First-principles data

Crystal & Symmetry & Theory & Result \\
\hline
Ag$_{2}$CsPSe$_{4}$ & I222, no. 23 & r²SCAN+rVV10 & m$_{h}$* along b 0.39 m₀; hole effective mass along the c axis 0.50 m₀; m*$_{h}$,a 0.52 m₀ \\
Cl$_{2}$PY$_{2}$ & P-3m1, no. 164 & r²SCAN+rVV10 & unscreened Drude ħω_p 3.53 eV; minimum Drude plasma frequency over polarization directions 0.53 eV; lowest plasmon frequency 1.78 eV; interband absorption onset energy 2.23 eV; width of the transparent region above the plasmon frequency 0.46 eV; fraction of incident sunlight absorbed by an opaque specimen 58 % \\
Al$_{3}$MnNi$_{4}$ & R-3m, no. 166 & DFT-r2SCAN & bulk modulus B$_{0}$ 170 GPa \\
F$_{6}$FeY & Fm-3m, no. 225 & r²SCAN+U & average Bader volume of Y 12.6 Å^3; average Bader volume of Fe 7.2 Å^3; average Bader volume of F 17.0 Å^3 \\
BCoSc & Pnma, no. 62 & DFT-r2SCAN & orbital-resolved DOS at E$_{F}$ for Sc 3d (eV⁻¹ per Sc atom) 0.36; orbital-resolved DOS at E$_{F}$ for Co 3d (eV⁻¹ per Co atom) 0.53; orbital-resolved DOS at E$_{F}$ for B 2p (eV⁻¹ per B atom) 0.20 \\
Cl$_{15}$CoPa$_{6}$ & Im-3m, no. 229 & r²SCAN+U+rVV10 & spontaneous magnetization 0.036 T \\
Ba7Pd4Au & Cm & DFT-r2SCAN & plasma frequency 2.05 eV; rms band velocity at the Fermi level 3.30 ×10⁵ m/s; product of electrical resistivity ρ and carrier mean free path λ 42.0 ×10⁻¹⁶ Ω m²; smallest principal plasma frequency 1.77 eV; largest principal plasma frequency 2.40 eV; ρ × λ (best axis) 31.9 ×10⁻¹⁶ Ω m² \\
BaGa$_{2}$Sr$_{2}$Zn$_{2}$ & R-3m, no. 166 & r²SCAN+rVV10 & average Bader volume of Ba 29.9 Å^3; average Bader volume of Sr 33.1 Å^3; average Bader volume of Zn 26.3 Å^3; average Bader volume of Ga 35.9 Å^3 \\
K3Pu2O7 & Cmc21 & r²SCAN+U & onset of opposite-spin states below the top of the valence band 0.08 eV; energy of the other spin channel's band edge above the conduction band minimum 0.40 eV \\
SiSrZn & P6$_{3}$/mmc, no. 194 & DFT-r2SCAN & real relative permittivity (n² − k²) at 633 nm 6.9; imaginary relative permittivity (2nk) at 633 nm 21 \\
F$_{7}$NbSn & P2$_{1}$/m, no. 11 & r²SCAN+rVV10 & Bader partial charge averaged over Sn sites 1.74 e; Bader partial charge averaged over Nb sites 3.14 e; Bader partial charge averaged over F sites -0.70 e \\
Nb$_{4}$Si$_{3}$V & I4/mcm, no. 140 & DFT-r2SCAN & average volume per atom 15.3 Å3/atom \\
Ca$_{5}$In$_{2}$P$_{6}$ & Pbam, no. 55 & r²SCAN shifted to the HSE06 gap & n (E ∥ a, λ = 589 nm) 3.32; refractive index along the b axis at 589 nm 3.98; n (E ∥ c, λ = 589 nm) 3.37 \\
CsRb2V3F12 & P-1 & r²SCAN+U & average volume per atom 17.3 Å3/atom \\
InRh$_{2}$Y$_{6}$ & Immm, no. 71 & DFT-r2SCAN & wavelength of the reflectance dip 620 nm; reflectance R(λ$_{dip}$) 52 % \\
Ca$_{3}$NaO$_{6}$Sb & R-3c, no. 167 & DFT-r2SCAN & Bader partial charge averaged over Na sites 0.85 e; Bader partial charge averaged over Ca sites 1.60 e; Bader partial charge averaged over Sb sites 2.96 e; Bader partial charge averaged over O sites -1.43 e \\